Calculated properties

## Cs4AgI3 in Im-3m
the RPA on the volume (on r2SCAN's orbitals) results
equilibrium volume V0 within the random phase approximation (RPA): 46.16 Å³/atom

## Co2MnO5(OH) in Cm
the RPA on the volume (on r2SCAN's orbitals) results
equilibrium volume V0 within the random phase approximation (RPA): 8.42 Å³/atom

## ReRuOsIr in Amm2
the RPA on the volume (on r2SCAN's orbitals) results
equilibrium volume V0 within the random phase approximation (RPA): 14.02 Å³/atom

## Al3V2O8 in P21
the RPA on the volume (on r2SCAN's orbitals) results
equilibrium volume V0 within the random phase approximation (RPA): 9.23 Å³/atom

## LiNbO3-type zinc tin trioxide
the RPA on the volume (on r2SCAN's orbitals) results
equilibrium volume V0 within the random phase approximation (RPA): 11.17 Å³/atom

## Ag2ZnI4 (silver zinc iodide) in I-4
the RPA on the volume (on r2SCAN's orbitals) results
equilibrium volume V0 within the random phase approximation (RPA): 34.64 Å³/atom

## CoMnO3(OH) in Pm
the RPA on the volume (on r2SCAN's orbitals) results
equilibrium volume V0 within the random phase approximation (RPA): 7.95 Å³/atom

## SrCdHf2O6 in Pmn21
the RPA on the volume (on r2SCAN's orbitals) results
equilibrium volume V0 within the random phase approximation (RPA): 12.94 Å³/atom

## CaMoN3 in C2/m
the RPA on the volume (on r2SCAN's orbitals) results
equilibrium volume V0 within the random phase approximation (RPA): 13.91 Å³/atom